Simulation summary

Within r²SCAN+D3(BJ), a neutral Sn-on-Ti antisite in TiSnSe2Te2 (Pm) (24-atom cell) is found to have an electronic DOS in a window of about ±0.4 eV centered on the Fermi energy of 0.338 states/eV per atom.